Calculated properties

crystal; symmetry; functional; density of states within about 0.4 eV of the Fermi energy [states/eV per atom]
Th-Ni-In compound ThNiIn; P31m, trigonal; DFT (r2SCAN); 0.567